| Formula | Space group | Theory | Result |
|---|---|---|---|
| Mg$_3$RhIn$_3$Ge$_2$ | P-62m, No. 189 | r2SCAN | spectral reflectance R(λ) at 450 nm 60 %; spectral reflectance R(λ) at 550 nm 57 %; spectral reflectance R(λ) at 633 nm 62 %; spectral reflectance R(λ) at 650 nm 62 % |
| BaAu$_2$Bi$_2$ | I4/mmm, No. 139 | r2SCAN+rVV10 | (ρλ)_max (worst transport axis) 66.2 ×10⁻¹⁶ Ω m² |